DFT results

Task: estimate the PBEsol result for TiSiO4 in F-43m (remark: without LO-TO splitting).
Answer: highest zone-center phonon 1073 cm⁻¹

Task: estimate the PBEsol result for SrGaAlTe4 in P4/nbm.
Answer: electron effective mass 0.17 electron masses

Q: What does r2SCAN+rVV10 give for NaNiO2 in P2_1/c?
A: The magnetic moment is 0.25 μB per atom.

Task: estimate the evGW0@r2SCAN result for CaMg2Te3 in Immm (remark: doubtful: differences from other cells or methods may come from unequal k-meshes, smearings or other settings).
Answer: calculated band gap 1.90 eV